MS1 predicts that MgLi2SnS4 (No. 121) (remark: doubtful: it includes the strain energy of another functional's geometry) has a ΔH_f of -1.2 eV/atom.